First-principles data

| crystal | system | method | result |
|---|---|---|---|
| α-cristobalite SiO2(101) with 4.9 Si-H per nm² | recoil ejection of H from the surface, PKA: outermost H with 1 H–Si bond to the surface, E_PKA = 4.518 eV, direction: outward normal, cell: 1.63 nm², temperature: 0 K, one trajectory | r²SCAN molecular dynamics | magnetic moment within the H's atomic spheres (at 1.93 fs) 0.00 μB; magnetic moment within the H's atomic spheres (at 4.42 fs) 0.00 μB; magnetic moment within the H's atomic spheres (at 8.16 fs) 0.32 μB; magnetic moment within the H's atomic spheres (at 13.55 fs) 0.36 μB |
| H/Si(110) with one H atop every surface Si atom | recoil ejection of H from the surface, PKA: outermost H with 1 H–Si bond to the surface, E_PKA = 3.803 eV, direction: outward normal, cell: 1.25 nm², temperature: 0 K, one trajectory | r²SCAN molecular dynamics | magnetic moment within the H's atomic spheres (at 2.09 fs) 0.00 μB; magnetic moment within the H's atomic spheres (at 4.69 fs) 0.00 μB; magnetic moment within the H's atomic spheres (at 8.37 fs) 0.30 μB; magnetic moment within the H's atomic spheres (at 13.33 fs) 0.35 μB |
| β-Si3N4(0001) with 6.0 F and 6.0 NH per nm² | recoil ejection of H from the surface, kick along the outward normal to the H atom, which has 1 H-N bond to the surface and lies 0.45 Å below the highest atom, 1.50 nm² cell at 0 K, one trajectory after a recoil of 5.455 eV | r²SCAN molecular dynamics | magnetic moment within the H's atomic spheres (at 1.8 fs) 0.00 μB; magnetic moment within the H's atomic spheres (at 4.46 fs) 0.23 μB; magnetic moment within the H's atomic spheres (at 10.15 fs) 0.35 μB; magnetic moment within the H's atomic spheres (at 16.85 fs) 0.38 μB; magnetic moment within the H's atomic spheres (at 24.91 fs) 0.38 μB; magnetic moment within the H's atomic spheres (at 33.11 fs) 0.38 μB |